Q: What does r²SCAN+rVV10//rev-vdW-DF2 give for the transfer of one hydrogen atom from H₂O* to the surface, leaving OH*, on Mo(110) initially covered with 2.3 Cp rings/nm² (1.75 nm² cell) (remark: the same calculation in rev-vdW-DF2 missed its lab check on clean surfaces' barriers; any barrier to entering the layer is left out)?
A: The transition-state energy referenced to the vapour-phase reactant is -0.31 eV.

Q: What does RPBE//rev-vdW-DF2 give for formation of cyclo[CH₂CH₂CH₂CH₂CH]* and H* from cyclo[CH₂CH₂CH₂CH₂CH₂]* on the Ru(0001) facet?
A: The transition-state energy referenced to the vapour-phase reactant is 1.18 eV.